Simulation summary

Ba6 Pd1 Rh2 (No. 162) by DFT-r2SCAN → bulk over shear modulus 2.45, longitudinal sound speed 2.56 km/s, transverse sound speed 1.31 km/s, mean sound speed 1.47 km/s, Debye temperature 126 K, minimum lattice thermal conductivity 0.24 W/(m K)
Ag1 Pt1 Zr4 (No. 123) by DFT-r2SCAN (remark: metallic, and in good metals electrons carry most of the heat) → bulk over shear modulus 2.47, longitudinal sound speed 4.64 km/s, transverse sound speed 2.38 km/s, mean sound speed 2.66 km/s, Debye temperature 289 K, minimum lattice thermal conductivity 0.69 W/(m K)
O4 Pt2 Sr1 (No. 88) by DFT-r2SCAN (remark: metallic, and in good metals electrons carry most of the heat) → bulk over shear modulus 3.20, longitudinal sound speed 4.03 km/s, transverse sound speed 1.89 km/s, mean sound speed 2.13 km/s, Debye temperature 267 K, minimum lattice thermal conductivity 0.77 W/(m K)
Co2 Fe1 Zr2 (No. 71) by DFT-r2SCAN (remark: metallic, and in good metals electrons carry most of the heat) → bulk over shear modulus 3.29, longitudinal sound speed 5.16 km/s, transverse sound speed 2.40 km/s, mean sound speed 2.70 km/s, Debye temperature 322 K, minimum lattice thermal conductivity 0.89 W/(m K)